With DFT-LDA, we obtain for ordered In0.5Al0.5As0.5Sb0.5 (11-20) (space group R3m, No. 160) (thickness t = 6.5 Å) an ionization energy of 5.10 eV. With GGA-PBEsol, we obtain for the (10-10) surface of Pb6Se5Te (space group P-3m1) (11.3 Å film) an ionization energy of 4.82 eV. Calculations on Cs4TlCl5 (110) (space group I4, No. 79) (thickness t = 7.6 Å) with DFT-LDA yield an ionization energy of 5.28 eV. Calculations on RbCl2F (010) (space group Cm, No. 8) (thickness t = 6.9 Å) with GAM yield an ionization energy of 6.10 eV. With HISS, we obtain for RbTlI2 (11-20) (space group R3m, No. 160) (thickness t = 14.7 Å) an ionization energy of 5.91 eV. Calculations on a (010)-oriented film of BeZnS2 (~12 Å slab cut parallel to the {10-10} planes of the hexagonal parent structure) with WC yield an ionization energy of 6.00 eV. With HSE, we obtain for HC2N3 (110) (space group Cmc2_1, No. 36) (thickness t = 3.9 Å) an ionization energy of 7.19 eV. With HSE, we obtain for the (110) surface of Cd2OSe (space group Cmc21) (10.8 Å film) (remark: doubtful: the cells may differ in a second way, such as a distortion that only some of them made, so their differences needn't come from the stated change) an ionization energy of 6.17 eV. Calculations on Ba2CdP2 (100) (space group Cmc2_1, No. 36) (thickness t = 4.4 Å) with HSE yield an ionization energy of 2.76 eV. Calculations on RbAlPH (11-20) (space group P6_3mc, No. 186) (thickness t = 5.9 Å) with HSE yield an ionization energy of 3.91 eV. Calculations on a freestanding sheet of Sr2SeBr2 (space group R-3m, No. 166) (1 monolayer) with rVV10 yield an ionization energy of 6.75 eV. Calculations on the (110) surface of Cs2RbFeF6 (space group Fm-3m) (13.0 Å film) with HSE yield an ionization energy of 7.28 eV.